First-principles data

adsorbed Mn monomer on compressively strained Rh(111) (3%, biaxial) / transition-state theory on RPBE with PBEsol's prefactor (remark: not checked against measurements) / surface-diffusion hop rate per path, lowest-barrier direction, 25 °C: 5.5e+10 s⁻¹
aluminium nitride (AlN), molybdenum interstitial, electrically neutral / PBEsol (partly with r2SCAN force constants) + T-matrix (remark: not checked against measurements; from a small supercell, whose images affect the defect strongly) / lowest resonant phonon-scattering frequency, sharp or broad, from the scattering phase shifts: 6.4 THz
H diffusion along the coincidence interface of Rh(111) with two sheets of graphene, matched at 13:16 surface cells, rotated by 13.9°, graphene strained by -1.6% and -1.6% / RPBE+D4 (remark: the same calculation in r2SCAN missed its lab check; an idealized interface; its electronic state is unsure; its dispersion energy is unsure) / energy of the segregated solute minus that at its most stable site in bulk Rh: -0.52 eV
B_Si–H complex near the Si(001)/Si4O5N2 interface, 1.1 Å deep in Si, measured from interface 1 / HSE06 (remark: one site in one model; not checked against measurements) / H binding energy for a Fermi level at the top of the Si valence band, measured from interstitial H lying 5.5 Å into the Si (positive means bound): 1.10 eV / E_bind w.r.t. interstitial H lying 5.5 Å into the Si (mid-gap Fermi energy in Si, positive for exothermic binding): 2.23 eV / H binding energy referenced to an interstitial site 5.5 Å inside the Si (Fermi energy at the CBM of Si, positive if favorable): 1.75 eV
a-Ga-Zn-O (cation ratio Ga:Zn = 2:1), O atom (bonded to 2 Ga and 1 Zn; 3.28 Å from the defect) at an O vacancy holding two H (charge 0; as two H on metals; the missing O was bonded to 2 Ga and 1 Zn; nearest metals Ga at 1.7 Å, Zn at 1.8 Å, Ga at 2.1 Å, Ga at 3.0 Å and Ga at 3.3 Å) / r²SCAN (remark: such values missed their lab check; a learned potential made the glass) / ¹⁷O quadrupole coupling constant (C_Q): -4.39 MHz / electric field gradient asymmetry parameter: 0.71
α-cristobalite SiO2(101) with 4.9 NH2 per nm², etch step (*O)2SiF2 + HF(g) → (*O)SiF3 + *OH (HF breaking the Si-O back bond; once the site has reacted with 1 HF), 1.63 nm² cell / HSE06-D3(BJ)//r2SCAN+rVV10 with a ωB97M-V cluster correction (remark: not checked against measurements; the surface is metastable, as it has a lower form) / reactant adsorption energy (negative if bound): -0.60 eV / reaction energy ΔEr (product relative to isolated reactants): -0.10 eV
all-amorphous HfO2-on-InGa3Zn2O8 stack, O vacancy with added 2 F (charge 0; 0.3 Å into the amorphous HfO2 from the interface; nearest its centre are F at 0.9 Å, F at 1.6 Å and In at 2.3 Å) in a stack / PBEsol on HSE06 geometries (remark: atoms' shifts narrowly missed their lab check; one small model of the interface) / initial-state contribution to the defect-induced In 3d binding-energy shift of an atom 2.3 Å from the defect's center: 0.13 eV / initial-state contribution to the defect-induced Hf 4f binding-energy shift of an atom 2.5 Å from the defect's center: 0.25 eV / initial-state contribution to the defect-induced Zn 2p binding-energy shift of an atom 2.7 Å from the defect's center: 0.07 eV / initial-state contribution to the defect-induced O 1s binding-energy shift of an atom 2.7 Å from the defect's center: -0.08 eV / defect-induced O 1s BE shift without final-state effects (one atom 2.8 Å from the defect center, lower signed value of the 2 site types there): 0.02 eV / defect-induced initial-state O 1s binding-energy shift for one atom 2.8 Å from the defect center (higher-valued of 2 site types at that distance): 0.24 eV
loss of one H atom from adsorbed (CH3)2NNH2 to the Ru(0001) surface, leaving CH3N(CH2)NH2* and H*, at a chlorine precoverage of 5.9 atoms per nm², slab area 1.02 × 10⁻¹⁴ cm² per cell / RPBE//rev-vdW-DF2 / reaction barrier measured from the adsorbed reactant: 0.97 eV / transition-state destabilisation relative to the clean surface, both energies referenced to the gas (positive = less stable): 0.51 eV
NbC in Fm-3m, Rh on Nb's site / r²SCAN (remark: not checked against measurements) / heat of solution of rhodium (references: bulk Rh and bulk Nb): 3.60 eV
transition state of the gas-phase reaction Hf(CH3)2Cp2 + SiCl(OSiH3)3 → Hf(CH3)2CpCl + Si(OSiH3)3(cyclo[CHCHCHCHCH]), singlet path, step 1 of 2; second reactant: a molecular model of a chloride; surface modeled: silica / ωB97X-D3(BJ) / magnitude of ν_imag: 56 cm^-1 / overall charge on the first reactant's atoms by Hirshfeld (stockholder) partitioning: 0.45 e
3-atom Ag cluster on β-Si3N4(10-10) with 4.5 NH2 and 4.5 NH per nm², lowest-energy geometry found, no chemical reaction with the support / PBEsol (remark: the same calculation in r2SCAN+rVV10 missed its lab check; may include a change of the surface itself) / reaction energy for cluster(N) → cluster(N−1) + isolated adatom, all adsorbed: 1.11 eV
diamond cubic Si in Fd-3m, Au on Si's site next to Se on Si's site, in its lowest form at each charge / r²SCAN (remark: the spin is unsure) / transition level ε(0/+1) measured from the VBM: 0.34 eV / linear pressure coefficient of ε(+1/0) − E_VBM: -4 meV/GPa / linear pressure coefficient of E_CBM − ε(+1/0): -14 meV/GPa